Calculations on the band of the umbrella of CH3 bonded to C (2 modes per cell) at the reacting site after the step Ru(dmbd)(CO)3 → Ru(dmbd)(CO)2* + CO (dmbd = 2,3-dimethylbutadiene) on hydroxylated α-Al2O3(0001) surface with 15.3 bridging OH groups per nm² (1.4 nm² surface cell) with rev-vdW-DF2 (remark: not checked against measurements; the product may have lower forms) yield an infrared intensity (per cell, field normal to the surface) of 4.7 km/mol. Calculations on the band of the torsion of NH2 bonded to N (mixed with the skeletal bend at Mo bonded to four F and two N; one mode per cell) at the reacting site after the step N-MoF5* + N2H4 → N-MoF4(NHNH2)* + HF (earlier: MoF6 binds at N-H and loses F as HF; one surface proton had also moved) on β-Si3N4(0001) functionalized with NH2 at 6.0/nm² and NH at 6.0/nm² (1.5 nm² surface cell) with r2SCAN+rVV10 (remark: not checked against measurements; the product may have lower forms; less sure, as it couples to atoms that were held) yield an infrared intensity (per cell, field normal to the surface) of 0.9 km/mol. Calculations on the band of the rock of CH3 bonded to Si (the highest in wavenumber of 4 such; one mode per cell) at the reacting site after the step SiMe3(NMe2) → SiMe3* + NMe2* on pristine InP(110) (1.5 nm² surface cell) with rev-vdW-DF2 (remark: not checked against measurements; the product may have lower forms) yield an infrared intensity (per cell, field normal to the surface) of 0.1 km/mol. With rev-vdW-DF2, we obtain for the band of the bend of OH bonded to Si (mixed with the symmetric Si-O stretch of OH bonded to Si; the lower in wavenumber of 2 such; one mode per cell) at the reacting site after the step O-H* + HfCl4 → O-HfCl3* + HCl on α-quartz SiO2(0001), geminal silanol density 9.7 nm⁻² (1.4 nm² surface cell) (remark: not checked against measurements; the product may have lower forms; less sure, as it couples to atoms that were held) an infrared intensity (per cell, field normal to the surface) of 56 km/mol. With rev-vdW-DF2, we obtain for the band of the rock of CH3 bonded to N (the 3rd highest in wavenumber of 3 such; one mode per cell) at the reacting site after the step SiMe3* → SiMe2* + Me* (earlier: SiMe3(NMe2) dissociates at its bond to NMe2) on uncovered (111) face of iridium (1.0 nm² surface cell) (remark: not checked against measurements; the product may have lower forms) an infrared intensity (per cell, field normal to the surface) of 0.0 km/mol. Calculations on the band of the rock of CH3 bonded to Si (mixed with the wag of SiH2 bonded to C and Ge; 2 modes per cell) at the reacting site after the step SiH3CH3(g) → SiH2CH3* + H* (at the two atoms of one dimer (bare Ge and bare Ge)) on bare germanium (001) surface with a 2×1 reconstruction (2.6 nm² surface cell) with rev-vdW-DF2 (remark: not checked against measurements; the product may have lower forms) yield an infrared intensity (per cell, field normal to the surface) of 92 km/mol. Calculations on the band of the antisymmetric C-H stretch of CH3 bonded to C (the higher in wavenumber of 2 such; 4 modes per cell) at the reacting site after the step Si-H* + Ir(acac)3 → Si-Ir(acac)2* + Hacac on Si(100)-(2×1), with one H on each dimer atom (1.2 nm² cell) with rev-vdW-DF2 (remark: not checked against measurements; the product may have lower forms) yield an infrared intensity (per cell, field normal to the surface) of 2.7 km/mol. With PBEsol, we obtain for the band of the C-H stretch of CH3 bonded to N (one mode per cell) at the reacting site after the step Hf(NMe2)4 → Hf(NMe2)3* + NMe2* on pristine GaN(10-10) (1.0 nm² surface cell) (remark: not checked against measurements; the product may have lower forms) an infrared intensity (per cell, field normal to the surface) of 0.1 km/mol. Calculations on the band of the rock of CH2 bonded to C and three Ru (one mode per cell) at the reacting site before the step Et* → CH2=CH2* + H* (earlier: Et is adsorbed alone) on uncovered (0001) face of ruthenium (1.0 nm² surface cell) with r2SCAN+rVV10 (remark: not checked against measurements) yield an infrared intensity (per cell, field normal to the surface) of 0.0 km/mol. Calculations on the band of the bend of CH bonded to two C and two Ta (mixed with the C-C stretch of CH bonded to two C and two Ta; the 3rd highest in wavenumber of 9 such; one mode per cell) at the reacting site after the step RuCp2 → Ru(C5H5)* + C5H5* on uncovered (110) face of tantalum (1.2 nm² surface cell) with r2SCAN+rVV10 (remark: not checked against measurements; the product may have lower forms) yield an infrared intensity (per cell, field normal to the surface) of 0.3 km/mol. Calculations on the band of the rock of CH3 bonded to Si (the 3rd highest in wavenumber of 3 such; one mode per cell) at the reacting site after the step O-H* + SiMe3(NMe2) → O-SiMe3* + HNMe2 on Si0.5Ge0.5(100), with OH on each dimer's Si and H on its Ge, on alternate sides of the row (1.2 nm² surface cell) with PBEsol (remark: not checked against measurements; one random arrangement of the alloy; the product may have lower forms; rough, from few k-points) yield an infrared intensity (per cell, summed over both in-plane directions) of 4.2 km/mol. Calculations on the band of the O-H stretch of hydrogen-bonded OH bonded to two Hf (the higher in wavenumber of 2 such; one mode per cell) at the reacting site after the step O-H* + Si2Cl6 → O-Si(SiCl3)Cl2* + HCl (SiCl3 = trichlorosilyl) on (-111) facet of monoclinic HfO2 hydroxylated to 2.3 terminal and 2.3 bridging OH sites per nm² (1.3 nm² surface cell) with r2SCAN+rVV10 (remark: not checked against measurements; the product may have lower forms) yield an infrared intensity (per cell, field normal to the surface) of 51 km/mol. With rev-vdW-DF2, we obtain for the band of the O-H stretch of weakly hydrogen-bonded OH bonded to Ga (one mode per cell) at the reacting site before the step O-H* + O-AlMe2* → (O)2AlMe* + CH4 (earlier: AlMe3 monomer binds at O-H and loses Me as CH4) on amorphous InGaZnO4 with 6.9 OH per nm² (1.2 nm² cell) (remark: not checked against measurements; one small patch, and a learned potential made the glass) an infrared intensity (per cell, field normal to the surface) of 15 km/mol. With rev-vdW-DF2, we obtain for the band of the C-H stretch of CH3 bonded to N (the highest in wavenumber of 3 such; one mode per cell) at the reacting site after the step SiMe3(NMe2) → SiMe3* + NMe2* on bare La2O3(0001) in its hexagonal phase (1.2 nm² surface cell) (remark: not checked against measurements; the product may have lower forms) an infrared intensity (per cell, field normal to the surface) of 25 km/mol.